reaction RuO(dmbd)* → RuO* + dmbd* on Ru(0001), dmbd: 2,3-dimethylbutadiene
functional: rev-vdW-DF2
remark: this method puts whole depositions too far uphill
reaction energy for separately adsorbed reactants and products: -0.24 eV